## In7N2P5 (R3m)
PBEsol results
bulk modulus B0: 75 GPa

## Al3 Au1 Ni4 (P4/mmm)
HSE06 results
remark: doubtful: it includes the strain energy of another functional's geometry
formation enthalpy: -0.53 eV per atom

## Ag8 Ca2 Hg1 Zn1 (P-6m2)
HSE06 results
electronic DOS in a window of about ±0.4 eV centered on the Fermi energy: 0.327 states/eV per atom

## Bi2 In1 Te1 (P-1)
BLYP results
remark: doubtful: it includes the strain energy of another functional's geometry
formation enthalpy: -0.01 eV per atom